Pb4SnS4Se [C2], In substituting for Sn, 1 in 5 by r2SCAN (remark: doubtful: the cells may differ in a second way, such as a distortion that only some of them made, so their differences needn't come from the stated change) => substitution energy -0.1 eV